With r2SCAN+U, we obtain for orthorhombic V3SrO7 in Pnma, #62 a mean Bader effective charge QB of Sr of 1.69 e, a mean Bader effective charge QB of V of 2.10 e and a mean Bader effective charge QB of O of -1.14 e.
Calculations on monoclinic FeMn5 in C2/m, #12 with r2SCAN meta-GGA (remark: metallic, and in good metals electrons carry most of the heat) yield a B/G of 1.64, a longitudinal acoustic velocity of 4.88 km s⁻¹, a S-wave velocity VS of 2.83 km s⁻¹, an average sound velocity of 3.14 km s⁻¹, a Debye temperature (ΘD) of 393 K and a minimum lattice thermal conductivity κ_min of 1.0 W/m·K.
With r2SCAN+rVV10, we obtain for tetragonal SnZn2Te4 in P-42m, #111 a shear modulus G of 20.5 GPa, a Young's modulus (Y) of 52.0 GPa, a transverse contraction ratio of 0.27, a theoretical density of 5.73 g/cm³, a bulk modulus −V(∂P/∂V) of 37.1 GPa and an elastic anisotropy index Aᵁ of 0.90.
With r2SCAN+rVV10 shifted to the HSE06 gap, we obtain for monoclinic SnPmCsS3 in P21/m, #11 (remark: 4f levels left out) a computed absorption onset energy minus bandgap of 0.09 eV, a photon energy at which the direct absorption coefficient reaches 10 μm⁻¹ of 2.66 eV, a direct optical absorption coefficient α at λ = 589 nm of 4.7 per μm and a theoretical maximum power conversion efficiency of a 0.5 μm thick solar cell from direct absorption of 24.0 %.
With r2SCAN meta-GGA, we obtain for trigonal SnAu2La2Si in P3m1, #156 an Im ε_inter at ħω = 0.5 eV of 12, an Im ε_inter at ħω = 0.75 eV of 11, an Im ε_inter at ħω = 1 eV of 40, an Im ε_inter at ħω = 1.25 eV of 42, an Im ε_inter at ħω = 1.5 eV of 28 and an Im ε_inter at ħω = 2 eV of 15.
Calculations on tetragonal InMg2Sc3 in P4/mmm, #123 with r2SCAN meta-GGA yield a density of states at the Fermi energy of 0.82 per eV per atom.
With r2SCAN+U, we obtain for Mn6OF11 in C2 a ΘCW of 75 K.
With r2SCAN meta-GGA, we obtain for CaPd3P in P4/nmm a lightness (L*) of 77, a redness (a*) of -3, a colour coordinate b* of 1 and a C* value in CIELAB color space of 3.
Calculations on Yb(CH3ON)2(HCO2)3 in C2 with r2SCAN meta-GGA yield a ⟨V_Bader⟩(N) of 16.8 Å^3, a ⟨V_Bader⟩(H) of 4.6 Å^3, a ⟨V_Bader⟩(Yb) of 12.0 Å^3, a ⟨V_Bader⟩(C) of 6.3 Å^3 and a ⟨V_Bader⟩(O) of 15.4 Å^3.
Calculations on Rb2NaNpF6 in P-1 with r2SCAN meta-GGA yield a Np magnetic moment of 3.42 μ_B.
Calculations on orthorhombic Ru6VTa5 in Immm, #71 with r2SCAN meta-GGA yield a V/N of 15.5 Å^3/atom.
With r2SCAN+rVV10 shifted to the HSE06 gap, we obtain for FrFeTe2 in Immm a long-wavelength limit of the optical refractive index n∞ of 2.64, a high-frequency dielectric constant ε∞ of 6.98, a refractive index at a wavelength of 589 nm of 3.61, a long-wavelength birefringence of 0.313, an optical anisotropy Δn (589 nm) of 1.198 and a photon energy at which the direct absorption coefficient reaches 1 μm⁻¹ of 1.70 eV.
With r2SCAN meta-GGA, we obtain for tetragonal Ga3Ir4MgSr2 in P-4m2, #115 a ⟨V_Bader⟩(Sr) of 17.4 Å^3, a ⟨V_Bader⟩(Mg) of 5.9 Å^3, a ⟨V_Bader⟩(Ir) of 27.0 Å^3 and a ⟨V_Bader⟩(Ga) of 14.6 Å^3.
With r2SCAN+rVV10, we obtain for rhombohedral Pt3PdBa8 in R-3m, #166 a shear modulus G of 6.5 GPa, a Young's modulus (Y) of 16.9 GPa, a transverse contraction ratio of 0.31, a theoretical density of 5.57 g/cm³, a bulk modulus −V(∂P/∂V) of 13.4 GPa and an elastic anisotropy index Aᵁ of 1.8.
Calculations on orthorhombic Cr3Co2O12 in Pbcn, #60 with r2SCAN+U yield a nearest-neighbour Cr–O distance of 1.62 Å and a nearest-neighbour Co–O distance of 1.85 Å.
With r2SCAN+U, we obtain for triclinic In3Mn5O12 in P1, #1 a Mn 3d orbital occupancy per atom of 4.9, a centre of gravity of the occupied Mn 3d states with respect to the Fermi energy of -4.36 eV, an In 5s orbital occupancy per atom of 0.6, a centre of gravity of the occupied In 5s states with respect to the Fermi energy of -6.61 eV, an In 5p orbital occupancy per atom of 0.7 and a centre of gravity of the occupied In 5p states with respect to the Fermi energy of -5.14 eV.